Calculated properties

compound, case, theory, remark, result
amorphous InGaZnO4, "Ga atom (bonded to 5 O; to 4 O without the defect; 2.40 Å from the defect) at interstitial H (charge -1; as a hydroxyl; nearest metals Ga at 2.3 Å, Ga at 2.4 Å, Zn at 2.4 Å, In at 2.6 Å and Zn at 2.7 Å)", LAK on r2SCAN geometries, "such values missed their lab check; a learned potential made the glass; it may ionize in a larger cell; metals trap two of the electrons, and in HSE06 such forms are almost never as stable as charge +1; includes a lasting rearrangement of the glass", quadrupole interaction constant C_Q of the ⁷¹Ga nucleus -13.3 MHz
"amorphous mixed oxide of indium, gallium and zinc in the atomic proportions 1:1:4", "Ga atom (bonded to 4 O; 3.91 Å from the defect) at an O vacancy (charge +2; the missing O was bonded to 1 In, 1 Ga and 2 Zn; nearest metals Ga at 2.0 Å, Zn at 2.1 Å, Zn at 2.6 Å, In at 2.7 Å and Zn at 3.2 Å)", LAK on r2SCAN geometries, such values missed their lab check; a learned potential made the glass; includes a lasting rearrangement of the glass, quadrupole interaction constant C_Q of the ⁷¹Ga nucleus 14.6 MHz
amorphous gallium zinc oxide with an atomic Ga:Zn ratio of 5:1, "Ga atom (bonded to 5 O; 3.81 Å from the defect) at interstitial H (charge -1; as a hydroxyl; nearest metals Ga at 2.4 Å, Ga at 2.4 Å, Zn at 2.9 Å, Ga at 2.9 Å and Ga at 3.3 Å)", HSE06 on r2SCAN geometries, "such values missed their lab check; a learned potential made the glass; metals trap two of the electrons, and in HSE06 such forms are almost never as stable as charge +1", quadrupole interaction constant C_Q of the ⁷¹Ga nucleus 17.8 MHz
amorphous In-Ga oxide (In:Ga = 1:1), "Ga atom (with a share of the trapped electrons; neighbours O at 1.86, 1.88 and 1.97 Å; nearest metal Ga at 2.58 Å; 1.53 Å from the defect) at an O vacancy (charge 0; the missing O was bonded to 1 In and 2 Ga; nearest metals Ga at 1.5 Å, Ga at 1.6 Å, In at 2.3 Å, In at 3.5 Å and Ga at 3.6 Å)", r²SCAN, such values missed their lab check; a learned potential made the glass; includes a lasting rearrangement of the glass, quadrupole interaction constant C_Q of the ⁷¹Ga nucleus 23.8 MHz; η (EFG) 0.39
"amorphous mixed oxide of indium, gallium and zinc in the atomic proportions 1:3:2", "Ga atom (bonded to 4 O at 1.81 to 1.89 Å) (the lower in coupling of 2 such), defect-free, quenched sample 4", LAK on r2SCAN geometries, "such values missed their lab check; a learned potential made the glass; the sign means little, as η is near 1", quadrupole interaction constant C_Q of the ⁷¹Ga nucleus 13.8 MHz
amorphous Ga2O3, "Ga atom (bonded to 4 O; 2.84 Å from the defect) at an O vacancy holding one H (charge -1; as H on metal; the missing O was bonded to 3 Ga; nearest metals Ga at 1.1 Å, Ga at 1.6 Å, Ga at 2.5 Å, Ga at 3.1 Å and Ga at 3.4 Å)", LAK on r2SCAN geometries, "such values missed their lab check; a learned potential made the glass; metals trap two of the electrons, and in HSE06 such forms are almost never as stable as charge +1", quadrupole interaction constant C_Q of the ⁷¹Ga nucleus -19.7 MHz
amorphous gallium zinc oxide with an atomic Ga:Zn ratio of 2:1, "Ga atom (with a share of the trapped electrons; neighbours O at 1.88, 1.92 and 1.93 Å; nearest metal Ga at 2.57 Å; 1.58 Å from the defect) at an O vacancy (charge 0; the missing O was bonded to 3 Ga; nearest metals Ga at 1.6 Å, Ga at 1.7 Å, Ga at 2.4 Å, Ga at 2.8 Å and Zn at 3.1 Å)", LAK on r2SCAN geometries, such values missed their lab check; a learned potential made the glass; includes a lasting rearrangement of the glass, quadrupole interaction constant C_Q of the ⁷¹Ga nucleus -14.9 MHz; η (EFG) 0.23
"amorphous mixed oxide of indium, gallium and zinc in the atomic proportions 1:2:1", "Ga atom (bonded to 4 O; 3.76 Å from the defect) at interstitial H (charge -1; as a hydroxyl; nearest metals In at 2.5 Å, In at 2.6 Å, In at 2.6 Å, Ga at 2.9 Å and In at 3.0 Å)", HSE06 on r2SCAN geometries, "such values missed their lab check; a learned potential made the glass; it may ionize in a larger cell; metals trap two of the electrons, and in HSE06 such forms are almost never as stable as charge +1; includes a lasting rearrangement of the glass", quadrupole interaction constant C_Q of the ⁷¹Ga nucleus -12.7 MHz